* NbW₃Se₅Te₃ (P3m1): rVV10 DOS near EF (about ±0.4 eV) 0.275 states/eV per atom
* Ca₅RhPd₄ intermetallic (P4/mmm): PBEsol cell volume per atom 20 Å³ per atom
* Hf₂Zr₇ intermetallic (P6̄2m), titanium substitutional on zirconium (Ti_Zr) (11-fold site), 1 out of 21: optPBE-vdW (remark: doubtful: it includes the strain energy of another functional's geometry) energy of substitution 0.1 eV
* MgSc₆Cu₅ intermetallic (Cmmm), (010) surface, 20.8 Å slab: HSE06 computed band gap Eg 0.0 eV
* CoCu₂Al intermetallic (R3m), (112̄0) surface, 6.5 Å slab: EAM (force field) surface energy per unit area 1.6 J m⁻²
* alpha-TeO₂, gallium substitutional on tellurium (Ga_Te), 1 out of 8: r2SCAN a 4.885 angstrom, unit-cell parameter c 7.566 angstrom, avg. dopant–NN distance (4 neighbors) 1.853 angstrom, lattice volume change on a per-atom basis -0.493 %
* NbRh5, (100) film, about 8 Å thick, with Mo for the outermost Nb: rMS-RPBEl E_vac − EF 4.7 eV
* In₃Ga₃As₂Sb₄ (Cm): HSE06 computed largest energy gap near the Fermi level 0.283 eV, computed HOMO-LUMO energy gap ΔEHL 0.283 eV
* chromium titanium telluride CrTi₂Te₄ (C2/m), (110) surface, 7.2 Å slab: PBEsol+DMFT largest long-lived d-shell local moment in the paramagnetic state 4.058 μ_B, maximum instantaneous local moment of a d shell 4.180 μ_B
* GeSi₂ (Fmmm), neutral missing germanium atom (V_Ge) (next to 4 Si), 60 atoms per supercell: GFN1-xTB (tight binding) computed HOMO-LUMO energy gap ΔEHL 0.000 eV
* Pb₆STe₅ (101̄0) (P3̄m1), 3.9 Å slab: LDA (remark: doubtful: it includes the strain energy of another functional's geometry) surface energy per unit area 0.6 J m⁻²
* Sc6IrCo5 (Cmmm), (010) surface, 19.7 Å film: HSE06 magnetization M 0.2 Bohr magnetons per atom
* indium tin telluride In₄SnTe₅ (I4/mmm), (100) surface, 8.8 Å slab: PBEsol E_vac − EF 4.5 eV
* Mg₃Ag₄Al intermetallic (R3̄m), neutral antisite aluminum on the silver sublattice (Al_Ag) (next to 6 Ag, 1 Al and 7 Mg), relative to the pure elements, supercell of 32 atoms: r²SCAN+D3(BJ) (remark: doubtful: it includes the strain energy of another functional's geometry) defect formation enthalpy ΔHf 0.7 eV
* ZnTeO₃ (Pnma): r²SCAN+rVV10 computed band gap Eg 3.6 eV
* mitrofanovite Pt₃Te₄, selenium substitutional on tellurium (Se_Te) (site 2 of 2), 1 out of 16: HSE06+D3(BJ) (remark: doubtful: it includes the strain energy of another functional's geometry) energy of substitution 0.2 eV